With r²SCAN shifted to the HSE06 gap, we obtain for hexagonal Ba3Nb6Si4O26 in P-62m a lowest photon energy with direct absorption coefficient α_dir ≥ 1 μm⁻¹ of 4.24 eV, a calculated absorption onset relative to the band gap of 0.36 eV, a lowest photon energy with direct absorption coefficient α_dir ≥ 10 μm⁻¹ of 4.63 eV, an α_direct at λ = 589 nm of 0.00 per μm and a theoretical maximum power conversion efficiency of a 0.5 μm thick solar cell from direct absorption of 0.0 %.
Calculations on triclinic RbZn2(HPO4)(PO4) in P-1 with r²SCAN shifted to the HSE06 gap yield a lowest photon energy with direct absorption coefficient α_dir ≥ 1 μm⁻¹ of 6.80 eV, a calculated absorption onset relative to the band gap of 0.84 eV, a lowest photon energy with direct absorption coefficient α_dir ≥ 10 μm⁻¹ of 7.49 eV, an α_direct at λ = 589 nm of 0.00 per μm and a theoretical maximum power conversion efficiency of a 0.5 μm thick solar cell from direct absorption of 0.0 %.
Calculations on triclinic Ge2O3F2 in P-1 with r²SCAN shifted to the HSE06 gap yield a lowest photon energy with direct absorption coefficient α_dir ≥ 1 μm⁻¹ of 3.82 eV, a calculated absorption onset relative to the band gap of 0.35 eV, a lowest photon energy with direct absorption coefficient α_dir ≥ 10 μm⁻¹ of 5.68 eV, an α_direct at λ = 589 nm of 0.00 per μm and a theoretical maximum power conversion efficiency of a 0.5 μm thick solar cell from direct absorption of 0.2 %.
With r²SCAN+rVV10 shifted to the HSE06 gap, we obtain for PbReO4Cl in C2/m a lowest photon energy with direct absorption coefficient α_dir ≥ 1 μm⁻¹ of 4.11 eV, a calculated absorption onset relative to the band gap of 0.08 eV, a lowest photon energy with direct absorption coefficient α_dir ≥ 10 μm⁻¹ of 4.28 eV, an α_direct at λ = 589 nm of 0.00 per μm and a theoretical maximum power conversion efficiency of a 0.5 μm thick solar cell from direct absorption of 0.0 %.
With r²SCAN+rVV10 shifted to the HSE06 gap, we obtain for monoclinic C8H18N2NiS2 in Pc a lowest photon energy with direct absorption coefficient α_dir ≥ 1 μm⁻¹ of 3.89 eV, a calculated absorption onset relative to the band gap of 0.35 eV, a lowest photon energy with direct absorption coefficient α_dir ≥ 10 μm⁻¹ of 5.01 eV, an α_direct at λ = 589 nm of 0.00 per μm and a theoretical maximum power conversion efficiency of a 0.5 μm thick solar cell from direct absorption of 0.6 %.
Calculations on monoclinic CsRb2Tl3F6 in C2/m with r²SCAN shifted to the HSE06 gap yield a lowest photon energy with direct absorption coefficient α_dir ≥ 1 μm⁻¹ of 4.75 eV, a calculated absorption onset relative to the band gap of 0.15 eV, a lowest photon energy with direct absorption coefficient α_dir ≥ 10 μm⁻¹ of 5.04 eV, an α_direct at λ = 589 nm of 0.00 per μm and a theoretical maximum power conversion efficiency of a 0.5 μm thick solar cell from direct absorption of 0.0 %.
Calculations on C6H14N4O6Zn in P-1 with r²SCAN+rVV10 shifted to the HSE06 gap yield a lowest photon energy with direct absorption coefficient α_dir ≥ 1 μm⁻¹ of 6.67 eV, a calculated absorption onset relative to the band gap of 0.09 eV, a lowest photon energy with direct absorption coefficient α_dir ≥ 10 μm⁻¹ of 7.25 eV, an α_direct at λ = 589 nm of 0.00 per μm and a theoretical maximum power conversion efficiency of a 0.5 μm thick solar cell from direct absorption of 0.0 %.
With r²SCAN+rVV10 shifted to the HSE06 gap, we obtain for triclinic C11H23N3OS2 in P-1 a lowest photon energy with direct absorption coefficient α_dir ≥ 1 μm⁻¹ of 4.01 eV, a calculated absorption onset relative to the band gap of 0.02 eV, a lowest photon energy with direct absorption coefficient α_dir ≥ 10 μm⁻¹ of 4.60 eV, an α_direct at λ = 589 nm of 0.00 per μm and a theoretical maximum power conversion efficiency of a 0.5 μm thick solar cell from direct absorption of 0.0 %.
With r²SCAN shifted to the HSE06 gap, we obtain for orthorhombic PbTi2O5 in Pmmn a lowest photon energy with direct absorption coefficient α_dir ≥ 1 μm⁻¹ of 4.48 eV, a calculated absorption onset relative to the band gap of 0.72 eV, a lowest photon energy with direct absorption coefficient α_dir ≥ 10 μm⁻¹ of 4.78 eV, an α_direct at λ = 589 nm of 0.00 per μm and a theoretical maximum power conversion efficiency of a 0.5 μm thick solar cell from direct absorption of 0.0 %.
Calculations on rhombohedral La2(SeO4)3 in R-3c with r²SCAN shifted to the HSE06 gap yield a lowest photon energy with direct absorption coefficient α_dir ≥ 1 μm⁻¹ of 6.77 eV, a calculated absorption onset relative to the band gap of 0.26 eV, a lowest photon energy with direct absorption coefficient α_dir ≥ 10 μm⁻¹ of 7.29 eV, an α_direct at λ = 589 nm of 0.00 per μm and a theoretical maximum power conversion efficiency of a 0.5 μm thick solar cell from direct absorption of 0.0 %.
Calculations on monoclinic BaZnB2O5 in C2 with r²SCAN shifted to the HSE06 gap yield a lowest photon energy with direct absorption coefficient α_dir ≥ 1 μm⁻¹ of 5.98 eV, a calculated absorption onset relative to the band gap of 0.52 eV, a lowest photon energy with direct absorption coefficient α_dir ≥ 10 μm⁻¹ of 7.38 eV, an α_direct at λ = 589 nm of 0.00 per μm and a theoretical maximum power conversion efficiency of a 0.5 μm thick solar cell from direct absorption of 0.0 %.
Calculations on monoclinic ZnMoO4 in C2/m with r²SCAN shifted to the HSE06 gap yield a lowest photon energy with direct absorption coefficient α_dir ≥ 1 μm⁻¹ of 5.07 eV, a calculated absorption onset relative to the band gap of 0.14 eV, a lowest photon energy with direct absorption coefficient α_dir ≥ 10 μm⁻¹ of 5.26 eV, an α_direct at λ = 589 nm of 0.00 per μm and a theoretical maximum power conversion efficiency of a 0.5 μm thick solar cell from direct absorption of 0.0 %.
With r²SCAN shifted to the HSE06 gap, we obtain for rhombohedral CaC2 in R-3m a lowest photon energy with direct absorption coefficient α_dir ≥ 1 μm⁻¹ of 5.16 eV, a calculated absorption onset relative to the band gap of 1.10 eV, a lowest photon energy with direct absorption coefficient α_dir ≥ 10 μm⁻¹ of 5.23 eV, an α_direct at λ = 589 nm of 0.00 per μm and a theoretical maximum power conversion efficiency of a 0.5 μm thick solar cell from direct absorption of 0.0 %.
With r²SCAN shifted to the HSE06 gap, we obtain for rhombohedral BaSeO3 in R3c a lowest photon energy with direct absorption coefficient α_dir ≥ 1 μm⁻¹ of 4.88 eV, a calculated absorption onset relative to the band gap of 0.01 eV, a lowest photon energy with direct absorption coefficient α_dir ≥ 10 μm⁻¹ of 5.41 eV, an α_direct at λ = 589 nm of 0.00 per μm and a theoretical maximum power conversion efficiency of a 0.5 μm thick solar cell from direct absorption of 0.0 %.
With r²SCAN shifted to the HSE06 gap with spin–orbit coupling, we obtain for monoclinic TlLu(CO3)2 in C2/c a lowest photon energy with direct absorption coefficient α_dir ≥ 1 μm⁻¹ of 5.65 eV, a calculated absorption onset relative to the band gap of 0.17 eV, a lowest photon energy with direct absorption coefficient α_dir ≥ 10 μm⁻¹ of 5.75 eV, an α_direct at λ = 589 nm of 0.00 per μm and a theoretical maximum power conversion efficiency of a 0.5 μm thick solar cell from direct absorption of 0.0 %.
With r²SCAN+rVV10 shifted to the HSE06 gap, we obtain for orthorhombic FrH2I in Pmmn a lowest photon energy with direct absorption coefficient α_dir ≥ 1 μm⁻¹ of 5.43 eV, a calculated absorption onset relative to the band gap of 0.15 eV, a lowest photon energy with direct absorption coefficient α_dir ≥ 10 μm⁻¹ of 5.57 eV, an α_direct at λ = 589 nm of 0.00 per μm and a theoretical maximum power conversion efficiency of a 0.5 μm thick solar cell from direct absorption of 0.0 %.